Simulation summary

When an O atom (neighbours Zn at 2.00 Å (which has 4 O), Zn at 2.06 Å (5 O), Zn at 2.12 Å (4 O), In at 2.17 Å (6 O); 3.56 Å from the defect) at an O vacancy holding one H (charge 0; as H on metal; the missing O was bonded to 1 In, 1 Ga and 2 Zn; nearest metals Ga at 1.9 Å, Zn at 2.0 Å, In at 2.2 Å, Zn at 2.7 Å and Ga at 3.5 Å) in InGaZnO4 (amorphous, low density, 5.53 g/cm³) is calculated with LAK on r2SCAN geometries (remark: a learned potential made the glass; it may ionize in a larger cell; this form is never the stable one in HSE06), the local s spin magnetization inside the PAW sphere is 0.011 electrons and the p-electron spin moment of the atom within its PAW sphere is 0.055 electrons.